Calculated properties

According to r²SCAN, the Σ25 (710)[001] symmetric tilt grain boundary in fcc Cu (remark: a lower structure may exist) has a minimum Cu-Cu distance of 2.32 Å.